Calculated properties

According to GGA-PBEsol, N on the O site (N(O)) (site 2 of 4) in IrBi₃O₇ [Cmcm] (substituted fraction x = 1/28) has a substitutional energy of 2.15 eV.
According to HSE, the (112̄0) surface of RuCoNi₂ [R3̄m] (3.8 Å thick film) (remark: doubtful: it includes the strain energy of another functional's geometry) has an E_surf of 1.73 J/m2.
At the LDA level, Ga on the Pb site (Ga(Pb)) in CsPbBr₃ (cesium lead tribromide) [R3̄c] (substituted fraction x = 1/6) shows a substitutional energy of 0.66 eV.
At the GGA-PBEsol level, Ni on the Ge site (Ni(Ge)) in Hg2CuTi-type Mn₂CoGe (substituted fraction x = 1/8) (remark: doubtful) shows a substitutional energy of 0.92 eV.
According to r²SCAN, Mg on the Au site (Mg(Au)) in fischesserite Ag₃AuSe₂ (substituted fraction x = 1/4) has an a-axis length of 10.07 Å, a doped-site bond distance d_avg, averaged over the 2 nearest neighbours of 2.502 Å and a volume change per atom of 1.022 %.
According to HSE03, LuPtAl [Pnma] has a D(E) averaged from about 0.4 eV below to about 0.4 eV above E_F of 0.375 states/eV per atom.
According to r2SCAN+SOC, the (100) surface of ScAg₈ [I4/mmm] (8.6 Å thick film) (remark: doubtful) has a D(E) averaged from about 0.2 eV below to about 0.2 eV above E_F of 0.503 states/eV per atom.
According to BEEF-vdW, As on the Se site (As(Se)) (site 2 of 5) in ordered ZrSnS₁.₅Se₂.₅ [P3m1] (substituted fraction x = 1/20) (remark: doubtful: the moment doesn't fit the electron count, so bands are partly filled on this k-mesh) has a calculated energy gap between occupied and unoccupied states of 0.000 eV.
According to PET-OMat-S (machine-learned potential), Sb on the Si site (Sb(Si)) in γ-yttrium pyrosilicate (substituted fraction x = 1/8) has a substitutional energy of 6.38 eV.
According to optB88-vdW, Se substituting for P in LaCo2SiP [I4mm] (1 in 5) has a D(E) averaged from about 0.4 eV below to about 0.4 eV above E_F of 0.697 states/eV per atom, a spin polarisation of the electronic states near the Fermi level of 10.80 %, a total spin magnetic moment of the cell of 6.014 Bohr magnetons and a highest spin moment of any atom of 0.644 Bohr magnetons.
At the r2SCAN+D3(BJ) level, Sr₃Bi₂O [Cmcm] shows a D(E) averaged from about 0.4 eV below to about 0.4 eV above E_F of 0.172 states/eV per atom.
According to LDA, the (010) surface of AgSbSe [Pnma] (6.4 Å thick film) has a conduction band minimum below the vacuum level of 4.44 eV.
According to HISS, Ca₂RuAgO₆ [R3] has a calculated width of the largest electronic gap close to E_F of 1.857 eV, a calculated energy gap between occupied and unoccupied states of 1.857 eV and a highest spin moment of any atom of 1.749 Bohr magnetons.
At the GGA-PBEsol level, WRu₄Al₃ [I4/mmm] shows a lowest optical-branch frequency at the BZ center (negative for an imaginary mode) of 131.9 cm^-1.
At the HSE12 level, a (110) film of WIr (about 8 Å thick ({100} on the underlying cubic axes)) shows a D(E) averaged from about 0.2 eV below to about 0.2 eV above E_F of 0.540 states/eV per atom.
According to PET-OMat-S (machine-learned potential), Ga substituting for Si (site 1 of 4) in TiSi2C3 [Cm] (1 in 16) has a substitutional energy of 1.74 eV.
According to r²SCAN, Ge on the Pd site (Ge(Pd)) in δ-Pd₂Al₃ (x_Ge = 8.33%) has a D(E) averaged from about 0.4 eV below to about 0.4 eV above E_F of 0.191 states/eV per atom.
At the GGA-PBEsol level, epsilon-Ti2N [P42/mnm] shows a calculated band gap of 0.00 eV.
According to r²SCAN, Zn on the Al site (Zn(Al)) (site 2 of 2) in D022 vanadium trialuminide (substituted fraction x = 1/27) has an a-axis length of 3.735 Å, a c lattice constant of 8.263 Å, a doped-site bond distance d_avg, averaged over the 12 nearest neighbours of 2.727 Å and a volume change per atom of -0.211 %.
According to EAM (force field), Ag₇Au₂ [C2/m] has a mean atomic volume of 17.0 Å³/atom.
At the BLYP+D3 level, a neutral Sr vacancy defect (Vac(Sr)) in Sr₂TlSbO₆ [R3̄] (30-atom cell, μ_i = μ_i(pure element)) (remark: doubtful: it includes the strain energy of another functional's geometry) shows a defect formation energy of 9.94 eV.
According to HSE, the (110) surface of AgCu₉ [P4/m] (12.2 Å thick film) has a calculated band gap of 0.00 eV.
At the r²SCAN level, the (100) surface of Sn₂HgS₃ [I4/mmm] (7.9 Å thick film) shows a VBM depth below vacuum of 5.06 eV.
At the rVV10 level, ZrTi₂Sn₂S₁₀ [C2/m] shows a formation energy per atom of -1.06 eV/atom.
According to PBEsol+D3, a neutral Cd vacancy in CaCdPH [P63mc] (32-atom cell, from the pure elements) (remark: doubtful: it includes the strain energy of another functional's geometry) has a defect formation energy of 3.32 eV.
At the AM05 level, neutral Ga on the I site (Ga(I)) (next to 2 Ga, 3 K and 1 Na) in K₂NaGaI₄ [P2/m] (32-atom simulation cell) shows a total spin magnetic moment of the cell of 1.999 Bohr magnetons and a highest spin moment of any atom of 0.359 Bohr magnetons.
At the GGA-PBEsol level, KInAs [P-1] (remark: doubtful: it relaxed to a cell whose proportions differ from the given one's by over 8%) shows a mean atomic volume of 30.4 Å³/atom.
At the HSE level, the (001) surface of IrAsTe [P2₁3] (12.3 Å thick film) shows a VBM depth below vacuum of 5.22 eV.
According to HSE, Na3VBr6 [C2] has a calculated band gap of 2.73 eV.
According to PBEsol+DMFT, the (112̄0) surface of RuCo₃Cu [R3m] (5.1 Å thick film) has a largest lasting magnetic moment of any d shell in the paramagnetic regime of 1.279 Bohr magnetons, a maximum equal-time d-shell moment of 1.757 Bohr magnetons and a quasiparticle mass enhancement of 2.689.
According to r2SCAN+rVV10, Ga on the Sn site (Ga(Sn)) (site 1 of 3) in Sn₃PtS₄Se₄ [P3m1] (substituted fraction x = 1/9) has a substitutional energy of 0.43 eV.
At the HSEsol level, the (100) surface of LaAg₂Al₂ [P4/nmm] (13.2 Å thick film) (remark: doubtful: it includes the strain energy of another functional's geometry) shows an E_surf of 1.28 J/m2.